Simulation summary

DFT-PBE run on SrPt2Si2 (I4/mmm), wavelength: 800, thickness: 10 finished: chroma C* = 24, solar absorptivity of a planar surface = 38 %, visible light transmission (VLT) at 10 nm film thickness = 50 %, width of the photon-energy range with indefinite permittivity = 0.00 eV, absolute reflectance anisotropy between polarizations at 800 nm = 4 points
DFT-PBEsol run on NbMo2Al (P42/mmc), wavelength: 633, thickness: 10 finished: chroma C* = 2, solar absorptivity of a planar surface = 37 %, visible light transmission (VLT) at 10 nm film thickness = 15 %, width of the photon-energy range with indefinite permittivity = 0.00 eV, absolute reflectance anisotropy between polarizations at 633 nm = 1 points, mean absorption cross section per unit volume of a small sphere in water at wavelengths from 400 to 700 nm = 8.9 μm² per μm³
DFT-r2SCAN run on KSr2Cu2I2 (P-6m2), wavelength: 633, thickness: 10 finished: chroma C* = 23, solar absorptivity of a planar surface = 63 %, VLT of a 10 nm film = 64 %, width of the photon-energy range with indefinite permittivity = 0.65 eV
DFT-PBEsol run on TiSe (P63/mmc), wavelength: 633, thickness: 200 finished: chroma C* = 3, solar absorptivity of a planar surface = 43 %, visible light transmission (VLT) at 200 nm film thickness = 0.0 %, width of the photon-energy range with indefinite permittivity = 0.00 eV, absolute reflectance anisotropy between polarizations at 633 nm = 5 points
DFT-PBEsol run on SrNiCuGe (R3m), wavelength: 633, thickness: 10 finished: chroma C* = 10, solar absorptivity of a planar surface = 42 %, VLT of a 10 nm film = 46 %, width of the photon-energy range with indefinite permittivity = 0.35 eV
DFT-PBEsol run on ZrReBe (Pnma), wavelength: 450, thickness: 10 finished: chroma C* = 3, solar absorptivity of a planar surface = 39 %, visible light transmission (VLT) at 10 nm film thickness = 14 %, width of the photon-energy range with indefinite permittivity = 0.00 eV, absolute reflectance anisotropy between polarizations at 450 nm = 10 points
r²SCAN+rVV10 run on Ca2Tl8N (P-3m1), wavelength: 633, thickness: 10 finished: chroma C* = 4, solar absorptivity of a planar surface = 25 %, visible light transmission (VLT) at 10 nm film thickness = 20 %, width of the photon-energy range with indefinite permittivity = 0.03 eV, absolute reflectance anisotropy between polarizations at 633 nm = 0 points
DFT-PBEsol run on Na4AuCd (I422), wavelength: 633, thickness: 10 finished: chroma C* = 11, solar absorptivity of a planar surface = 22 %, visible light transmission (VLT) at 10 nm film thickness = 64 %, width of the photon-energy range with indefinite permittivity = 0.00 eV, absolute reflectance anisotropy between polarizations at 633 nm = 20 points